Calculated properties

Crystal; System; Functional; Remark; Result
polar o-HfO2 (101) (bulk Pmn2_1, free-standing slab, 6 cation layers); surfaces labeled by the direction of P in the as-cut film, nothing adsorbed, axes of the 3.4 × 5.1 × 3.8 Å cell; r2SCAN+rVV10; "not checked against measurements; the film left that phase as it relaxed, and what it became depends on the search"; "distance between cation planes 1 and 2, counting from the positively polarised side 2.644 Å; distance between cation planes 2 and 3, counting from the positively polarised side 2.639 Å; distance between cation planes 3 and 4, counting from the positively polarised side 2.634 Å; distance between cation planes 4 and 5, counting from the positively polarised side 2.639 Å; distance between cation planes 5 and 6, counting from the positively polarised side 2.644 Å"
vacuum-separated Hf0.5Zr0.5O2 (111) slab containing 5 cation planes and constructed from the non-centrosymmetric orthorhombic structure (space group Pca2_1); polar c axis, alternating Hf/Zr planes, 2 × (O → NH) per 45 Å² surface cell on each side; r2SCAN+rVV10; not checked against measurements; "distance between cation planes 1 and 2, counting from the positively polarised side 2.954 Å; distance between cation planes 2 and 3, counting from the positively polarised side 2.965 Å; distance between cation planes 3 and 4, counting from the positively polarised side 2.966 Å; distance between cation planes 4 and 5, counting from the positively polarised side 2.894 Å"
substrate-free ZrO2 film 16 cation layers thick, cut parallel to the (112) plane of the tetragonal P42/nmc crystal; indices defined for lattice constants 3.6, 3.6, 5.2 Å, nothing adsorbed; r2SCAN+rVV10; not checked against measurements; "distance between cation planes 1 and 2, counting inward from the surface (average of top and bottom faces) 1.524 Å; distance between cation planes 2 and 3, counting inward from the surface (average of top and bottom faces) 1.996 Å; distance between cation planes 3 and 4, counting inward from the surface (average of top and bottom faces) 1.789 Å; distance between cation planes 4 and 5, counting inward from the surface (average of top and bottom faces) 1.825 Å; distance between cation planes 5 and 6, counting inward from the surface (average of top and bottom faces) 1.820 Å; distance between cation planes 6 and 7, counting inward from the surface (average of top and bottom faces) 1.819 Å"